Simulation summary

Formula & Space group & System & Method & Remark & Result \\
\hline
monoclinic HfO2 & P21/c & Mg on Hf's site, in its lowest form at each charge & DD-r2SCAN & not checked against measurements & relaxation volume of the defect with charge -2, electron chemical potential at the VBM 3.2 Å^3; ΔV$_{rel}$ (q = -2, E$_F$ = E$_C$) 0.7 Å^3; strain derivative of the defect formation energy, dE_f/dε, for biaxial tension in the (001) plane, q = -2, E$_F$ at the VBM -49 meV/%; dE^f/dε under [100] uniaxial tension, charge state -2, E$_F$ = E$_V$ -96 meV/% \\
aluminum nitride (AlN) & - & sodium interstitial, ground-state configuration along the migration path & PBEsol & depends on the cell's size; not checked against measurements & relaxation volume of the defect with charge +1, electron chemical potential at the VBM 10.3 Å^3; ΔV$_{rel}$ (q = +1, E$_F$ = E$_C$) 16.9 Å^3 \\
silicon (Si) & No. 227 & Sn_Si at the (111) extrinsic stacking fault, q = 0 & r2SCAN (VASP) & - & ΔV$_{rel}$ at a site remote from the fault plane 11.7 Å^3 \\
4H-SiC & P63mc & P on C's site next to interstitial N, in its lowest form at each charge & HSE06 & the pair may not be bound; not checked against measurements & relaxation volume of the defect with charge +2, electron chemical potential at the VBM 18.0 Å^3; ΔV$_{rel}$ (q = +2, E$_F$ = E$_C$) 18.7 Å^3; strain derivative of the defect formation energy, dE_f/dε, for biaxial tension in the (001) plane, q = +2, E$_F$ at the VBM -741 meV/%; strain derivative of the defect formation energy for uniaxial stress along [100] (tensile strain positive), charge state +2, E$_F$ at the VBM, minimum over defect orientations -353 meV/%; max ∂E$_{form}$/∂ε for [100] uniaxial stress, tension positive, maximum taken over orientations, charge state q = +2, ε$_F$ = VBM -193 meV/% \\